We ran r²SCAN+rVV10 on B1-phase AlN with Sc occupying 33.3% of cation sites (zero stress, one Al₃₂Sc₁₆N₄₈ special quasirandom structure (SQS)) and found that its a lattice parameter is 4.212 angstrom.
We ran GGA-PBEsol on Ti-substituted SrTiO₃ perovskite (1 Ti replacing Sr, 1 Sr vacancy, 4-f.u. cell) (most stable configuration found, fully relaxed, P1 symmetry, pseudocubic a ≤ b ≤ c) (remark: not checked against measurements) and found that its unit cell parameter a is 3.729 angstrom, its unit cell parameter b is 3.945 angstrom, its unit cell parameter c is 4.066 angstrom, its V_cell/Z is 59.57 Å3, its mean angle subtended at a shared anion by adjacent octahedral cations is 157.1 ° and its maximum lattice angle deviation from 90° is 3.7 °.
When perovskite SrZrO3 ((001) film at +1% biaxial strain, space group Pnma, pseudocubic axes a ≤ b) is calculated with r²SCAN+rVV10 (remark: not checked against measurements), the unit cell parameter a is 4.141 angstrom, the unit cell parameter b is 4.141 angstrom, the unit cell parameter c is 4.069 angstrom, the V_cell/Z is 69.79 Å3 and the mean angle subtended at a shared anion by adjacent octahedral cations is 156.1 °.
When polar orthorhombic HfO₂ (space group Pca2_1) with 6.25% of the cations replaced by Gd and 3.12% of the anions replaced by F (zero stress, one Hf₃₀Gd₂O₆₂F₂ special quasirandom structure (SQS)) is calculated with LDA (remark: not checked against measurements), the a lattice parameter is 5.203 angstrom, the b-axis lattice parameter is 5.005 angstrom and the c lattice parameter is 5.028 angstrom.
When Zn and Si co-doped wurtzite AlN (4.17% and 4.17% of cation sites, respectively) (zero stress, one Al₄₄Zn₂Si₂N₄₈ special quasirandom structure (SQS)) is calculated with r²SCAN (remark: not checked against measurements), the a lattice parameter is 3.105 angstrom and the c lattice parameter is 4.987 angstrom.
When polar orthorhombic ZrO₂ (space group Pca2₁) ((101) epitaxial film, in-plane biaxial strain +1%) is calculated with LDA (remark: not checked against measurements), the a lattice parameter is 5.215 angstrom, the b-axis lattice parameter is 5.066 angstrom and the c lattice parameter is 5.035 angstrom.
When rutile TiO2 ((100) film at -2% biaxial strain, space group Pnnm, the ideal rutile cell's axes) is calculated with LDA (remark: not checked against measurements), the unit cell parameter a is 4.667 angstrom, the unit cell parameter b is 4.460 angstrom, the unit cell parameter c is 2.861 angstrom and the V_cell/Z is 29.78 Å3.
We ran LDA on rock-salt-structured MgO with Mg-site Be substitution (2 in 16 f.u.) (one quasi-random cell, (111) film at 0% biaxial strain, space group Cm, pseudocubic axes a ≤ b ≤ c) (remark: not checked against measurements) and found that its unit cell parameter a is 4.135 angstrom, its unit cell parameter b is 4.135 angstrom, its unit cell parameter c is 4.144 angstrom, its V_cell/Z is 17.71 Å3 and its maximum lattice angle deviation from 90° is 0.5 °.
When planar-constrained hexagonal h-GaN with 50% of the cations replaced by Sc (on a wurtzite-phase (0001) template at -3% epitaxial strain, single quasirandom Ga₂₄Sc₂₄N₄₈ supercell) is calculated with LDA (remark: not checked against measurements), the a lattice parameter is 3.258 angstrom and the c lattice parameter is 4.750 angstrom.
We ran LDA on wurtzite ZnO with Na on 8.33% of the cation sites and Al on 8.33% of the cation sites (stress-free, one quasi-random Zn40Na4Al4O48 cell) (remark: not checked against measurements) and found that its a lattice parameter is 3.201 angstrom and its c lattice parameter is 5.151 angstrom.
We ran r²SCAN on Lu₄PdGa₁₂ [Im3̄m] and found that its unit-cell parameter a is 8.458 angstrom.
We ran r²SCAN+rVV10 on the polar Pca2₁ phase of HfO₂ with 6.25 cat.% Gd and compensating vacancies on 1.56% of O sites (zero stress, one Hf₃₀Gd₂O₆₃ special quasirandom structure (SQS)) (remark: not checked against measurements) and found that its a lattice parameter is 5.251 angstrom, its b-axis lattice parameter is 5.036 angstrom and its c lattice parameter is 5.076 angstrom.
When the polar Pca2₁ phase of HfO₂ with 6.25 cat.% Gd and compensating vacancies on 1.56% of O sites ((111) epitaxial film, -3% biaxial strain, alloy modeled by one Hf₃₀Gd₂O₆₃ SQS) is calculated with LDA (remark: not checked against measurements), the a lattice parameter is 5.128 angstrom, the b-axis lattice parameter is 4.947 angstrom and the c lattice parameter is 4.998 angstrom.
When Cd-doped wurtzite ZnO with Cd on 25% of cation sites ((0001) epitaxial film, +1% biaxial strain, alloy modeled by one Zn₃₆Cd₁₂O₄₈ SQS) is calculated with LDA (remark: not checked against measurements), the a lattice parameter is 3.311 angstrom and the c lattice parameter is 5.198 angstrom.
When wurtzite AlN with Nd on 33.3% of the cation sites (stress-free, one quasi-random Al32Nd16N48 cell) is calculated with GGA-PBEsol (remark: not checked against measurements), the a lattice parameter is 3.370 angstrom and the c lattice parameter is 5.315 angstrom.
When polar orthorhombic (Pca21) ZrO2 with uncompensated vacancies on 1.56% of the O sites (stress-free, Zr32O63 cell) is calculated with r²SCAN (remark: not checked against measurements), the a lattice parameter is 5.284 angstrom, the b-axis lattice parameter is 5.073 angstrom and the c lattice parameter is 5.089 angstrom.
When wurtzite GaN with La on 33.3% of the cation sites ((0001) film at +3% biaxial strain, one quasi-random Ga32La16N48 cell) is calculated with LDA (remark: not checked against measurements), the a lattice parameter is 3.496 angstrom and the c lattice parameter is 5.302 angstrom.
When B1-phase Al₀.₇₅Sc₀.₂₅N with Ga occupying 50% of cation sites (zero stress, one Ga₂₄Sc₁₂Al₁₂N₄₈ special quasirandom structure (SQS)) is calculated with r²SCAN, the a lattice parameter is 4.258 angstrom.
We ran r²SCAN+rVV10 on cation-deficient rocksalt Al₀.₇₅Sc₀.₂₅N with 18.8% Si and 6.25% compensating vacancies on the cation sublattice (zero stress, one Al₂₄Sc₁₂Si₉N₄₈ special quasirandom structure (SQS)) (remark: not checked against measurements) and found that its a lattice parameter is 4.160 angstrom.
When wurtzite Al0.75Sc0.25N with Y on 8.33% of the cation sites ((0001) film at -3% biaxial strain, one quasi-random Al32Sc12Y4N48 cell) is calculated with LDA (remark: not checked against measurements), the a lattice parameter is 3.168 angstrom and the c lattice parameter is 5.140 angstrom.
When rutile-phase TiO₂ containing 2 La in place of Ti and 2 Cl in place of O per 8 formula units (most stable ordering identified (P1), optimized at zero stress, undistorted rutile axes labeled so that a ≤ b) is calculated with r²SCAN+rVV10 (remark: not checked against measurements; the rutile cell is probably only metastable; the rutile cell is partly reconstructed), the unit cell parameter a is 5.198 angstrom, the unit cell parameter b is 5.198 angstrom, the unit cell parameter c is 3.180 angstrom, the V_cell/Z is 41.39 Å3 and the maximum lattice angle deviation from 90° is 14.6 °.
When planar-constrained hexagonal h-Al₀.₆₇Sc₀.₃₃N with 16.7% of the cations replaced by In (zero stress, one Al₂₄Sc₁₆In₈N₄₈ special quasirandom structure (SQS)) is calculated with r²SCAN+rVV10 (remark: not checked against measurements), the a lattice parameter is 3.499 angstrom and the c lattice parameter is 4.422 angstrom.
When planar-constrained hexagonal h-AlN with 4.17% of the cations replaced by Yb (zero stress, one Al₄₆Yb₂N₄₈ special quasirandom structure (SQS)) is calculated with GGA-PBEsol (remark: not checked against measurements), the a lattice parameter is 3.328 angstrom and the c lattice parameter is 4.183 angstrom.
When LuOs₂ [P6₃/mmc] is calculated with RPBE, the unit-cell parameter a is 5.3098 angstrom and the unit-cell parameter c is 8.786 angstrom. In experiments on it, a = 5.254, c = 8.661 Å (C14).
We ran r²SCAN on B1-phase Al₀.₆₇Sc₀.₃₃N with Ga occupying 8.33% of cation sites (zero stress, one Al₂₈Sc₁₆Ga₄N₄₈ special quasirandom structure (SQS)) and found that its a lattice parameter is 4.232 angstrom.
When the polar Pca2₁ phase of ZrO₂ with 3.12 cat.% Sr and compensating vacancies on 1.56% of O sites ((001) epitaxial film, +1% biaxial strain, alloy modeled by one Zr₃₁SrO₆₃ SQS) is calculated with r²SCAN (remark: not checked against measurements), the a lattice parameter is 5.350 angstrom, the b-axis lattice parameter is 5.128 angstrom and the c lattice parameter is 5.091 angstrom.
When SrTiO₃ (perovskite) (film orientation: (110), biaxial strain: +0.5%, SG: P1, axes: pseudocubic, a ≤ b) is calculated with r²SCAN+rVV10 (remark: not checked against measurements; its symmetry isn't settled), the unit cell parameter a is 3.899 angstrom, the unit cell parameter b is 3.903 angstrom, the unit cell parameter c is 3.917 angstrom, the V_cell/Z is 59.60 Å3, the mean angle subtended at a shared anion by adjacent octahedral cations is 172.8 ° and the maximum lattice angle deviation from 90° is 0.5 °.
When polar orthorhombic (Pca21) HfO2 with Al on 3.12% of the cation sites, Gd on 3.12% of the cation sites and compensating vacancies on 1.56% of the O sites (stress-free, one quasi-random Hf30AlGdO63 cell) is calculated with r²SCAN+rVV10 (remark: not checked against measurements), the a lattice parameter is 5.240 angstrom, the b-axis lattice parameter is 5.029 angstrom and the c lattice parameter is 5.064 angstrom.
We ran r²SCAN+rVV10 on zinc blende AlN with Sc on 16.7% of the cation sites (stress-free, one quasi-random Al40Sc8N48 cell) and found that its a lattice parameter is 4.448 angstrom.
We ran LDA on rutile-type TiO₂ with 1 substitutional Y on the Ti sublattice and 1 interstitial Li per 8-formula-unit cell (most stable ordering identified (P1), optimized at zero stress, undistorted rutile axes labeled so that a ≤ b) (remark: not checked against measurements) and found that its unit cell parameter a is 4.637 angstrom, its unit cell parameter b is 4.782 angstrom, its unit cell parameter c is 2.967 angstrom, its V_cell/Z is 32.85 Å3 and its maximum lattice angle deviation from 90° is 3.2 °.
When wurtzite-structure GaN with 18.8% cation-site occupancy by hafnium and 6.25% charge-compensating metal-site vacancies (zero stress, one Ga₃₆Hf₉N₄₈ special quasirandom structure (SQS)) is calculated with LDA (remark: not checked against measurements), the a lattice parameter is 3.237 angstrom and the c lattice parameter is 5.112 angstrom.
When cubic (B1) Al₀.₆₇Sc₀.₃₃N with 2.08% cation-site Be and 2.08% anion-site O substitution (zero stress, one Al₃₁Sc₁₆BeN₄₇O special quasirandom structure (SQS)) is calculated with r²SCAN+rVV10 (remark: not checked against measurements), the a lattice parameter is 4.211 angstrom.